First-principles data

According to r2SCAN+SOC, trigonal GaBaKF6 in No. 149 has a valence-band spin splitting of 0.00 meV and a CB spin splitting of 0.00 meV.

At the r²SCAN level, monoclinic TiZr2In2S6 in No. 12 shows a PDOS(EF) of indium 5s orbitals per eV per atom of In of 0.017, a PDOS(EF) of indium 5p orbitals per eV per atom of In of 0.047, a PDOS(EF) of zirconium 4d orbitals per eV per atom of Zr of 0.47, a PDOS(EF) of titanium 3d orbitals per eV per atom of Ti of 1.04 and a PDOS(EF) of sulfur 3p orbitals per eV per atom of S of 0.056.

According to r2SCAN+rVV10, FrK2Ag3Sb2 in R-3m has a Sb 5p orbital occupancy per atom of 4.4 and a band center ε_5p − E_VBM of occupied Sb states of -1.14 eV.

At the r²SCAN level, cubic TiPtBa2O6 in No. 225 shows a hydrostatic pressure coefficient of the energy gap of 19.4 meV/GPa, a calculated band gap volume deformation potential of -3.50 eV, a calculated rate of change of the minimum vertical gap with the natural logarithm of volume of -3.53 eV and a bulk modulus under hydrostatic loading of 180 GPa.

According to r2SCAN+rVV10, monoclinic Ga2Ba3Se6 in No. 15 has a hole effective mass along the c axis of 0.47 m0, a m*h,b of 1.8 m0 and a hole effective mass along a* of 2.4 m0.

At the r²SCAN level, tetragonal CuZr4As in No. 124 shows a reflectance at 450 nm of 49 %, a reflectance at 550 nm of 59 %, a reflectance at 633 nm of 59 % and a reflectance at 650 nm of 58 %.

At the r²SCAN level, tetragonal Pt8Ge in No. 139 shows an interband ε2 at 3 eV of 14 and an interband ε2 at 5 eV of 6.1.

At the r²SCAN level, tetragonal Fe4Ta in No. 87 shows an E_form of -0.01 eV per atom.

At the r²SCAN level, orthorhombic ZnCu2Y2 in No. 71 shows a plasma energy of 4.04 eV, a root mean square (RMS) electron velocity on the Fermi surface of 4.41 ×10⁵ m/s, a product of electrical resistivity ρ and carrier mean free path λ of 14.6 ×10⁻¹⁶ Ω m², a lowest free-carrier plasma energy of 3.42 eV, an ωp,max of 4.46 eV and a ρ0λ along the best axis of 12.0 ×10⁻¹⁶ Ω m².

At the r²SCAN level, hexagonal CaBaSi in No. 189 shows an interband ε2 at 0.5 eV of 3.3, an interband ε2 at 0.75 eV of 3.4, an interband ε2 at 1 eV of 5.1, an interband ε2 at 1.25 eV of 12, an interband ε2 at 1.5 eV of 14 and an interband ε2 at 2 eV of 19.

According to r²SCAN, orthorhombic Zn2AuAgCu in No. 63 has a plasma energy of 7.45 eV, a root mean square (RMS) electron velocity on the Fermi surface of 11.4 ×10⁵ m/s, a product of electrical resistivity ρ and carrier mean free path λ of 10.5 ×10⁻¹⁶ Ω m², a lowest free-carrier plasma energy of 6.84 eV, an ωp,max of 7.84 eV and a ρ0λ along the best axis of 9.49 ×10⁻¹⁶ Ω m².

According to r²SCAN, tetragonal SnMgLa in No. 129 has a magnetization of 0.12 T and a spin polarization at the Fermi level of 3 %.